{"formula": "luzonite Ga3AlAs4", "sg": "P-43m", "case": "Li on Al's site, an ordered alloy", "xc": "HSE", "remark": "not converged with the cell's size", "luminescence band width at room temperature for capture of an electron by the defect with charge -1 [eV]": 0.35}